DFT results

According to r2SCAN+rVV10, C15H9ClO (P2_1) has a band-gap shift per unit pressure of -173 meV/GPa, a calculated band-gap deformation potential dE_g/d ln V of 2.10 eV, a calculated volume deformation potential of the minimum direct band gap of 2.11 eV and a bulk modulus of 12.1 GPa.
According to DFT-r2SCAN, Ga2Ti3Hf (Pmc2_1) has a volume per atom of 17.5 Å3/atom.